Simulation summary

Fe7Co (P4/mmm), Ru substituting for Fe (site 1 of 4), 1 in 28; LDA; N(E) within ~0.4 eV of E$_F$ 1.014 states/eV per atom; near-E$_F$ spin polarization 10.10 %; M$_{tot}$ per cell 68.03 Bohr magnetons; highest spin magnetic moment among all atomic sites 2.284 Bohr magnetons
V$_3$C$_2$ (P4/mbm, No. 127); PBEsol; ΔE$_f$ -0.47 eV per atom
monoclinic Ni4TeSSe6 (No. 8); MS0 (remark: doubtful: it includes the strain energy of another functional's geometry); Ni$_2$TeSe$_3$–Ni$_2$SSe$_3$ mixing energy (C2/m endmembers as reference) 4.494 meV per atom
ZrTa$_2$Ir$_2$Ga$_2$ (R-3m, No. 166); r²SCAN+SOC; N(E) within ~0.4 eV of E$_F$ 0.320 states/eV per atom
RuPN (Pmn2$_1$, No. 31); rSCAN (remark: doubtful: the gap is so narrow that the bands may be crossed or inverted); calculated E$_g$ 0.06 eV
NbMn$_8$Ru$_3$ (P3m1, No. 156), neutral Ru-on-Mn antisite defect (site 2 of 4), 36-atom cell; r²SCAN+rVV10; N(E) within ~0.4 eV of E$_F$ 1.054 states/eV per atom
Sr$_3$Zn$_3$Ga (P-1, No. 2); HSE06; calculated E$_g$ 0.00 eV
K$_2$NiO$_2$ (I4/mmm, No. 139), (110)-oriented surface, 8.3 Å film; HSE06; electron affinity (EA) 1.33 eV